Computed values

Within PBEsol, Sb<sub>2</sub>SO<sub>6</sub> [Ccce] (with the lattice vectors of Sb<sub>2</sub>SeO<sub>6</sub>) (remark: doubtful) is found to have a m<sub>h</sub>* (harmonic average over directions) of 1.553 m0.

SbGaF6 [R-3] was studied in r2SCAN (remark: doubtful: two programs disagree under PBEsol), where its m<sub>h</sub>* (harmonic average over directions) equals 2.195 m0.

TlVF8 [Amm2] (+1% uniaxial strain along [001]) was studied in PBEsol (remark: doubtful), where its m<sub>h</sub>* (harmonic average over directions) equals 0.885 m0.

Within PBEsol, ordered ZnS<sub>0.5</sub>Se<sub>0.5</sub> [Cm] ([100] axis strained uniaxially by -0.5%) is found to have a m<sub>h</sub>* (harmonic average over directions) of 0.333 m0, a ΔE vs. the undeformed cell of 0.163 meV/atom and a tension-positive uniaxial stress of -0.421 GPa.

CsRb3P2Br10 [Pmm2] was studied in r2SCAN, where its m<sub>h</sub>* (harmonic average over directions) equals 1.823 m0.

Within GFN1-xTB (tight binding), ordered Hf<sub>0.25</sub>Ti<sub>0.75</sub>O<sub>2</sub> [Immm] ([100] axis strained uniaxially by +1.6%) is found to have a m<sub>h</sub>* (harmonic average over directions) of 0.782 m0, a ΔE vs. the undeformed cell of 1.916 meV/atom and a tension-positive uniaxial stress of 3.891 GPa.

CdBe4S3Te2 [Imm2] (+3.38% shear strain between [001] and [100]) was studied in HLE16, where its m<sub>h</sub>* (harmonic average over directions) equals 0.557 m0.

C8H6Te2 [P21/c] was studied in TASK (remark: doubtful), where its m<sub>h</sub>* (harmonic average over directions) equals 2.602 m0.

Within PBEsol, Mg<sub>4</sub>BeSe<sub>5</sub> [I-4] is found to have a m<sub>h</sub>* (harmonic average over directions) of 0.464 m0.

Within vdW-DF3-opt2, Zn<sub>5</sub>CdS<sub>5</sub>Se [P3m1] is found to have a m<sub>h</sub>* (harmonic average over directions) of 0.400 m0.

Within r²SCAN+D3(BJ), C<sub>9</sub>H<sub>5</sub>N [P-1] (1.5 GPa) is found to have a m<sub>h</sub>* (harmonic average over directions) of 3.216 m0.

InSbS<sub>2</sub> [R3m] ((0001) plane strained biaxially by +0.75%) was studied in rVV10, where its m<sub>h</sub>* (harmonic average over directions) equals 0.273 m0, its ΔE vs. the undeformed cell equals 0.615 meV/atom and its mean in-plane normal stress in the tension-positive convention equals 0.498 GPa.

Within BLYP, BiTaSrO<sub>6</sub> [P312] (remark: doubtful) is found to have a m<sub>h</sub>* (harmonic average over directions) of 5.942 m0.

Within LMBJ, BiSr<sub>2</sub>TlO<sub>5</sub> [Immm] is found to have a m<sub>h</sub>* (harmonic average over directions) of 1.345 m0.

Sr2ZrO2Te2 [I4/mmm] was studied in r2SCAN, where its m<sub>h</sub>* (harmonic average over directions) equals 0.347 m0 and its median of the optical transition energies equals 4.759 eV.

C<sub>10</sub>H<sub>10</sub>O<sub>4</sub>S<sub>2</sub> [P-1] (6 GPa) was studied in MGGAC, where its m<sub>h</sub>* (harmonic average over directions) equals 1.125 m0.

B4 MgO was studied in PBEsol, where its m<sub>h</sub>* (harmonic average over directions) equals 0.987 m0.

Within r²SCAN+D3(BJ), Sc<sub>2</sub>S<sub>3</sub> [Fddd] (+2.4% equibiaxial strain in (001), other strain components zero) is found to have a m<sub>h</sub>* (harmonic average over directions) of 0.458 m0, a ΔE vs. the undeformed cell of 10.91 meV/atom and a mean in-plane normal stress in the tension-positive convention of 3.298 GPa.

CoAsO<sub>4</sub> [Pnc2] was studied in r2SCAN (remark: doubtful), where its m<sub>h</sub>* (harmonic average over directions) equals 2.770 m0.

Within WC, ordered Mg<sub>0.8</sub>Hg<sub>0.2</sub>S<sub>0.4</sub>Te<sub>0.6</sub> [Cm] is found to have a m<sub>h</sub>* (harmonic average over directions) of 0.600 m0.

ordered MgS<sub>0.5</sub>Se<sub>0.25</sub>Te<sub>0.25</sub> [P-4m2] was studied in PBEsol, where its m<sub>h</sub>* (harmonic average over directions) equals 0.677 m0, its isotropic shear modulus μ (Hill approximation) equals 14.88 GPa, its Young's modulus E in the Hill approximation equals 40.53 GPa, its elastic constant C<sub>11</sub> equals 76.20 GPa and its elastic constant C<sub>12</sub> equals 30.31 GPa.

Y<sub>4</sub>H<sub>11</sub>F [Cm] was studied in HSE06 (remark: doubtful), where its m<sub>h</sub>* (harmonic average over directions) equals 0.232 m0.

Rb2K2Ag2AsP [P1] (P1 order with 67% unlike pairs) was studied in r2SCAN (remark: doubtful), where its m<sub>h</sub>* (harmonic average over directions) equals 2.716 m0.

Within optB88-vdW, zinc blende CdS [F-43m] ([110] axis strained uniaxially by +1%) is found to have a m<sub>h</sub>* (harmonic average over directions) of 0.274 m0, a ΔE vs. the undeformed cell of 0.353 meV/atom and a tension-positive uniaxial stress of 0.431 GPa. In experiments on unstrained CdS (P63mc), the hole mass is 0.8 m_e (density-of-states).